{"formula": "ordered In₀.₂₅Ga₀.₇₅Se", "case": "2D form", "xc": "SCAN", "remark": "doubtful", "ionization energy [eV]": 6.12}
{"formula": "W₂MnB₂", "sg": "P4/mbm, no. 127", "case": "rhenium substituting for manganese (Re_Mn), on 1 of 6 sublattice sites", "xc": "r2SCAN+rVV10", "remark": "not the ground state", "density of states within about 0.4 eV of the Fermi level [states/eV per atom]": 0.368, "spin polarisation near the Fermi level [%]": -7.07, "net spin moment of the cell [μB]": 11.89, "largest spin moment on one atom [μB]": 2.485}
{"formula": "HfTi₂N₂(010) surface", "sg": "Immm, no. 71", "case": "8.2-Å-thick slab", "xc": "BEEF-vdW", "work function [eV]": 3.34}
{"formula": "NaTlO₂", "sg": "P6₃/mmc, no. 194", "case": "neutral oxygen monovacancy (V_O), cell size N_atoms = 32", "xc": "r2SCAN meta-GGA", "mean outward shift of the defect site's first shell of neighbours [Å]": 0.055, "largest shift of a host atom [Å]": 0.379}
{"formula": "Hf₂TaSe₆", "case": "neutral hafnium-on-tantalum antisite defect (Hf_Ta) in a sheet, cell size N_atoms = 36", "xc": "GGA-PBEsol", "work function [eV]": 5.03}
{"formula": "TiCo₂Sn", "sg": "P4/mmm, no. 123", "xc": "DFT-LDA", "net magnetic moment [μB/atom]": 0.27, "measured": "TiCo2Sn (Heusler, L2_1, Fm-3m): saturation moment per atom = 0.472 μB"}
{"formula": "SnGe₂(001) surface", "sg": "I4₁/amd, no. 141", "case": "H-passivated thin film, t = 9.0 Å", "xc": "r2SCAN+SOC", "electron affinity [eV]": 3.99}
{"formula": "WCr₇", "sg": "R3̄m, no. 166", "xc": "GGA-PBEsol", "density of states within about 0.4 eV of the Fermi level [states/eV per atom]": 0.806}